crystal; symmetry; system; theory; average distance between the defect H atom and 2 neighboring W atoms [angstrom]
2H-WSe2; P63/mmc; Cl on Se's site next to interstitial H, 2H polytype, at the measured lattice, charge -1, Cs symmetry; HSE; 1.823